With r²SCAN, we obtain for Co<sub>2</sub>GdNi<sub>4</sub>Si<sub>4</sub> (Amm2) a density of 7.56 g/cm³, a cohesive energy of 5.21 eV/atom and a states at Fermi level of 0.35 per eV per atom.